Calculated properties

InAl2C (P63/mmc) / hybrid DFT (HSE06) / calculated band gap: 0.0 eV
tetragonal Bi2Ca5O2 (P4/mmm) / DFT (PBEsol) / second-order elastic constant C33: 104.6 GPa / second-order elastic constant C44: 34.65 GPa / Poisson's ratio (Hill): 0.241 / polycrystalline longitudinal sound velocity: 4.441 km s⁻¹ / transverse acoustic velocity v_T in polycrystalline form: 2.593 km s⁻¹ / Debye temperature Θ_D from the average sound velocity: 298.7 K
rhombohedral Al4InNP4 (R3m) / PET-OMat-S (machine-learned potential) / compression modulus: 82 GPa
CoCuO4 (Cmmm) / PBEsol+SOC / DOS near E_F (about ±0.2 eV): 0.737 states/eV per atom / largest local magnetic moment (spin contribution): 0.923 μ_B / magnitude of the largest atomic orbital magnetic moment: 0.030 μ_B
rhombohedral Lu2CS (R-3m) / DFT (r2SCAN) / ΔE_f: -1.6 eV atom⁻¹
hexagonal PbAlTi4C2 (P-6m2) / rVV10 / DOS near E_F (about ±0.2 eV): 0.371 states/eV per atom
Ni2Co3RuSi4 (Pmm2) / RPA@r2SCAN / energy relative to the ordered P2/m structure: -13.09 meV atom⁻¹
monoclinic BaO4 (C2/c) / DFT (r2SCAN) (remark: doubtful: the average over energy may be far from the value at the Fermi level itself, and can even change the other way) / DOS near E_F (about ±0.2 eV): 1.096 states/eV per atom
trigonal Mg3HgSe3Te (P3m1) / TASK / calculated direct band gap: 1.885 eV
rhombohedral RhPbF6 (R-3), keeping the SnRhF6 lattice / DFT (LDA) / DOS near E_F (about ±0.2 eV): 0.829 states/eV per atom / spin polarisation near the Fermi level: -58.90 % / largest local magnetic moment (spin contribution): 0.501 μ_B
rhombohedral RhRbS2 (R-3m) / PET-OMat-S (machine-learned potential) / shear modulus (VRH average): 33.25 GPa / Young's modulus (Voigt–Reuss–Hill average): 84.54 GPa / second-order elastic constant C11: 129.1 GPa / second-order elastic constant C12: 36.82 GPa / second-order elastic constant C13: 37.57 GPa / second-order elastic constant C33: 83.33 GPa
orthorhombic HfLaNO2 (Pmma) / MACE-MPA-0+D3(BJ) (machine-learned potential) / V/N: 14 Å³/atom